Simulation summary

H at the Σ5 (001) twist GB in fcc Rh (one impurity atom per 0.72 nm²) was studied in RPBE (remark: the same calculation in r2SCAN missed its lab check), where its min E$_{seg}$ vs. interstitial solute in bulk Rh (E$_{seg}$ < 0: segregation favored) equals -0.23 eV.

N at the Rh(111)/N-terminated TiN(111) coincidence interface (1 solute per 1.00 nm², 16:13 surface unit cell match, twist angle 13.9°, TiN strain -0.4% and -0.4%) was studied in RPBE (remark: not checked against measurements; an idealized interface, with no sites tried inside the TiN), where its min E$_{seg}$ vs. interstitial solute in bulk Rh (E$_{seg}$ < 0: segregation favored) equals -0.53 eV.